{"formula": "VSnO₄", "sg": "Cmmm, No. 65", "case": "neutral point defect Va_V", "xc": "r2SCAN+U", "vacancy-induced Δμ_tot [Bohr magnetons]": -5}
{"formula": "NbZrN₂", "sg": "P6₃/mmc, No. 194", "case": "neutral point defect Va_N", "xc": "DFT-r2SCAN", "vacancy-induced Δμ_tot [Bohr magnetons]": 0.00}